DFT results

Formula  Symmetry  System  Method  Remark  Result
cubic Y2O3  #206  vacancy on the Y sublattice (VY), on the Y site with 6 O neighbours at a mean 2.28 Å, net spin 3 μB at charge +2 and 2 μB at charge +1  r²SCAN  the spin is unsure; one charge would lose its carrier to a band; such energies were too low in their lab check  vertical emission energy for radiative electron capture at charge state +2 4.04 eV
monoclinic ZrO2  -  substitutional Cd on the Zr site (CdZr), net spin 2 μB at charge +2 and 1 μB at charge +1  HISS  the same atoms are lower as another defect; such values missed their lab check  vertical emission energy for radiative electron capture at charge state +2 3.79 eV
monoclinic HfO2  -  N-Ta pair (NO–TaHf), on the O site with 4 Hf neighbours at a mean 2.20 Å, net spin 0 μB at charge 0 and 1 μB at charge -1  DD-r²SCAN  such values missed their lab check  vertical emission energy for radiative electron capture at charge state 0 0.25 eV; Franck-Condon photoionization energy for electron release from charge -1 2.02 eV
rutile (TiO2)  -  substitutional Hg on the Ti site (HgTi), net spin 1 μB at charge -1 and 0 μB at charge -2  HSE06  one charge is never the lowest (negative U); depends on the cell's size; such energies were too low in their lab check  vertical emission energy for radiative electron capture at charge state -1 1.74 eV